PET-OMat-S (machine-learned potential) gives a neutral La vacancy (8-fold site) in tetragonal La3Sn4Bi (space group I4/mcm) (32-atom cell, from the pure elements) a formation energy E_f of 2.5 eV.
GGA-PBEsol gives a neutral native F interstitial in triclinic Ge3PO4F3 (space group P1) (33-atom cell, from the pure elements) a formation energy E_f of -1.9 eV.
GGA-PBEsol gives a neutral Mo vacancy (next to 2 Mo, 2 Nb and 4 Ti) in Ti2NbMo5 (space group I4/mmm) (32-atom cell, from the pure elements) a formation energy E_f of 2.8 eV.
TM predicts that a neutral Se antisite on the S site (site 3 of 3) in monoclinic Hf4S3Se4Te (space group Pm) (24-atom cell, from the pure elements) (remark: doubtful: it includes the strain energy of another functional's geometry) has a formation energy E_f of 0.4 eV.
HSE gives a neutral Na vacancy (16-fold site) in cubic Na10SrSn12 (space group I-43m) (46-atom cell, from the pure elements) (remark: doubtful: it includes the strain energy of another functional's geometry) a formation energy E_f of 1.8 eV.
GGA-PBEsol predicts that a neutral As antisite on the Fe site in skutterudite PrFe4As12 (34-atom cell, from the pure elements) has a formation energy E_f of 3.2 eV.
GGA-PBEsol predicts that a neutral Ir antisite on the W site in tetragonal W2IrCo (space group P4/mmm) (32-atom cell, from the pure elements) has a formation energy E_f of -0.1 eV.
r²SCAN+SOC predicts that a neutral Ge vacancy in tetragonal CaPdRhGe2 (space group I-4m2) (25-atom cell, from the pure elements) (remark: doubtful: it includes the strain energy of another functional's geometry) has a formation energy E_f of 2.1 eV.
SevenNet-0 (machine-learned potential) predicts that a neutral Ga vacancy in Sc4RhZnGa2 (space group R-3m) (32-atom cell, from the pure elements) has a formation energy E_f of 1.6 eV.
GGA-PBEsol predicts that a neutral native Os interstitial in triclinic La6OsI10 (space group P-1) (34-atom cell, from the pure elements) (remark: doubtful) has a formation energy E_f of 2.4 eV.
r²SCAN+rVV10 predicts that a neutral Si vacancy in Ba3SiO (space group Imma) (30-atom cell, from the pure elements) has a formation energy E_f of 2.4 eV.
r²SCAN gives a neutral Ta vacancy (next to 3 C and 3 N) in monoclinic Ta4WC2N3 (space group Cm) (30-atom cell, from the pure elements) a formation energy E_f of 4.4 eV.
LAK gives a neutral Pd antisite on the Au site in hexagonal PdAuO2 (space group P63/mmc) (32-atom cell, from the pure elements) (remark: doubtful: it includes the strain energy of another functional's geometry) a formation energy E_f of -0.5 eV.
GGA-PBEsol gives a neutral Sn vacancy (site 1 of 4) in tetragonal MgLa2Sn9 (space group P4/mmm) (24-atom cell, from the pure elements) (remark: doubtful) a formation energy E_f of 0.6 eV.
BEEF-vdW gives the neutral H interstitial in trigonal LuPdAs (space group P31m) (27-atom cell, from the pure elements) (remark: doubtful: it includes the strain energy of another functional's geometry) a formation energy E_f of 1.2 eV.
GGA-PBEsol gives a neutral native Ag interstitial in orthorhombic Na2AgP (space group Cmcm) (32-atom cell, from the pure elements) a formation energy E_f of 1.4 eV.